We ran r2SCAN on HSE06 geometries on the As(N)-Mn(Ga) complex in gallium nitride (GaN) (charge +2, spin 1, about C3v symmetry, nucleus: Ga with 4 N at 1.93 to 2.03 Å, 3.26 Å from the atom with the most spin, mean of 6 alike) (remark: the isotropic part lacks core polarization; in a test radical the isotropic part was over 25% off the all-electron value) and found that its gallium-69 contact hyperfine constant is 26.5 MHz and its anisotropic part (A∥ − a_iso)/2 of the ⁶⁹Ga hyperfine interaction is 1.15 MHz.
When the Ca(Ga)-Ge(Ga) complex in β-gallium oxide (charge +1, spin 1/2, on the Ga site with 4 O at a mean 1.84 Å and the Ga site with 6 O at a mean 2.00 Å, about C1 symmetry, nucleus: Ga with 6 O at 1.93 to 2.07 Å, 2.07 Å from the atom with the most spin) is calculated with DD-PBE0 on HSE06 geometries (remark: the isotropic part lacks core polarization), the gallium-69 contact hyperfine constant is -43.7 MHz and the anisotropic part (A∥ − a_iso)/2 of the ⁶⁹Ga hyperfine interaction is -0.56 MHz.